Calculated properties

According to DFT (r2SCAN), orthorhombic ordered Au2Cd0.5Hg0.5Br4 (Amm2, no. 38) has a formation energy from the elements of -0.43 eV/atom.
At the DFT (r2SCAN) level, cubic lithium arsenate (P-43n, no. 218) ((001) biaxial strain, ε = +1.5%) shows an electron effective mass m* of 0.58 mₑ.
At the MS-PBEl level, orthorhombic Ti2Al (Cmcm, no. 63) shows a formation energy from the elements of -0.30 eV/atom.
According to r2SCAN+rVV10, orthorhombic Hf2ZrPd4Ge2Si2 (Immm, no. 71) has a DOS within ~0.4 eV of EF of 0.293 states/eV per atom.